DFT results

4H-SiC(0001), with one OH on each top Si atom, ordered monolayer of the silanetriol C12H12O3Si (O-H* + R-Si(OH)3 → O-Si(OH)2R* + H2O, R = biphenyl-4-yl), 3.49 molecules/nm², 2 per cell / rev-vdW-DF2 (remark: on the hexagonally stacked one of this polytype's two terraces; the silanes aren't cross-linked) / average number of bonds formed with the substrate: 1 per molecule / bond length ⟨r(Si_mol–O_surf)⟩: 1.64 Å